## hexagonal HgIn2Se2 [#187]
r²SCAN results
remark: with spin-orbit coupling
energy above competing phases: 54 meV/atom

## orthorhombic YScTe6 [#38]
r2SCAN+rVV10 results
remark: with spin-orbit coupling
energy above competing phases: 51 meV/atom

## tetragonal Nb4MoGaAl2 [#140]
r²SCAN results
energy above competing phases: 53 meV/atom
states at Fermi level: 0.81 per eV per atom

## triclinic Fe2CoP6 [#2]
r²SCAN results
energy above competing phases: 21 meV/atom

## orthorhombic scandium orthotantalate [#65]
r²SCAN results
energy above competing phases: 52 meV/atom

## tetragonal pentatitanium trisilicide [#140]
r²SCAN results
energy above competing phases: 27 meV/atom
states at Fermi level: 0.58 per eV per atom

## tetragonal TaNb2Bi [#131]
r2SCAN+rVV10 results
remark: with spin-orbit coupling
energy above competing phases: 84 meV/atom

## orthorhombic LaY3Rh3PtSbTe3 [#38]
r2SCAN+rVV10 results
energy above competing phases: 46 meV/atom

## Ag5Mn4Ga5CrTe15 [Cm]
HSE06 results
energy above competing phases: 34 meV/atom

## (OF2)(PF5) [P-1]
r2SCAN+rVV10 results
energy above competing phases: 36 meV/atom

## rhombohedral strontium zinc oxysulfide [#160]
rev-vdW-DF2 results
energy above competing phases: 24 meV/atom

## rhombohedral Pb25Mg7Se8S24 [#160]
r2SCAN+rVV10 results
remark: with spin-orbit coupling
energy above competing phases: 61 meV/atom

## triclinic Co5Si9P [#2]
r²SCAN results
energy above competing phases: 15 meV/atom

## monoclinic TlBaLaSc2Se2S4 [#9]
r²SCAN results
energy above competing phases: 56 meV/atom
cohesive energy: 5.02 eV/atom

## orthorhombic Lu3SiSe2 [#71]
r²SCAN results
energy above competing phases: -31 meV/atom
states at Fermi level: 0.26 per eV per atom

## monoclinic SrLu3GaSiO9 [#14]
r²SCAN results
energy above competing phases: 37 meV/atom

## LiW2O4IBr4 [P-1]
r2SCAN+rVV10 results
energy above competing phases: 28 meV/atom

## triclinic BaSr3Si2O8 [#2]
r²SCAN results
energy above competing phases: 7 meV/atom

## triclinic Ru4Os5Ga3Al3Si9 [#2]
PBEsol results
energy above competing phases: 4 meV/atom

## cubic NiCu3Be4 [#229]
r²SCAN results
energy above competing phases: 16 meV/atom
states at Fermi level: 0.32 per eV per atom

## monoclinic K7Ba5Cu7O12 [#8]
r2SCAN+U results
energy above competing phases: 14 meV/atom

## GaAl4As5 [R3m]
r²SCAN results
energy above competing phases: 3 meV/atom

## monoclinic Nd3Ni2TaO9 [#14]
r2SCAN+U results
energy above competing phases: 2 meV/atom

## cubic Ra2AuAs [#225]
r2SCAN+rVV10 results
energy above competing phases: 5 meV/atom

## orthorhombic Zn2AsN3 [#36]
r2SCAN+rVV10 results
energy above competing phases: -41 meV/atom

## LiZr3TaN6 [C2]
r²SCAN results
energy above competing phases: 22 meV/atom

## monoclinic NaSbSeS [#9]
r2SCAN+rVV10 results
energy above competing phases: 30 meV/atom

## tetragonal TlCuO [#142]
r2SCAN+U results
remark: with spin-orbit coupling
energy above competing phases: 41 meV/atom

## cubic Ir8Pt8BeSi7 [#216]
r²SCAN results
remark: with spin-orbit coupling
energy above competing phases: 42 meV/atom

## monoclinic Cu2In2Te3I2 [#5]
r2SCAN+rVV10 results
remark: with spin-orbit coupling
energy above competing phases: 41 meV/atom

## cubic TiIrBi [#216]
r²SCAN results
remark: with spin-orbit coupling
energy above competing phases: 137 meV/atom

## monoclinic Ga7AlSb4As4 [#6]
r2SCAN+rVV10 results
energy above competing phases: 28 meV/atom